rev-vdW-DF2//r²SCAN+rVV10 predicts that the reaction Ru(tmm)(CO)3 → Ru(tmm)(CO)2* + CO* (Ru(tmm)(CO)3 = tricarbonyl(trimethylenemethane)ruthenium) at a full inhibitor layer of (dimethylamino)trimethylsilane (bound by SiMe3(NMe2) → SiC5H14N* + ½ H2; 2.0 per nm²), less one molecule per cell, on bare Mo(110) (1.54 nm² cell) (remark: not checked against measurements) has a reaction energy (from the separated reactants to the adsorbed products) of -4.63 eV.
ωB97M-V//r²SCAN+rVV10 gives the reaction [C4H9O3P]H* + Ru(EtCp)(dmpd) → [C4H9O3P]Ru(EtCp)* + Hdmpd (Ru(EtCp)(dmpd) = (2,4-dimethylpentadienyl)(ethylcyclopentadienyl)ruthenium) at a full inhibitor layer of butylphosphonic acid (bound by BuPO3H2 + OH* → PC4H10O3* + H2O; 3.4 per nm²) on non-crystalline SiO2 with 4.1 surface OH groups per square nanometer (slab cell with a surface area of 1.45 nm²) (remark: not checked against measurements; one patch of a glass that a learned potential made; the separated products may be too high; the slab has a lower form) a reaction energy (from the separated reactants to the separated products) of 0.81 eV.